Calculated properties

AuInSn [F-43m] / r2SCAN / electrons per atom (filled shells, Au 5d): 9.6 / band centre from the Fermi level (filled shells, Au 5d): -5.46 eV / electrons per atom (filled shells, In 5s): 1.3 / band centre from the Fermi level (filled shells, In 5s): -5.49 eV / electrons per atom (filled shells, In 5p): 1.9 / band centre from the Fermi level (filled shells, In 5p): -4.09 eV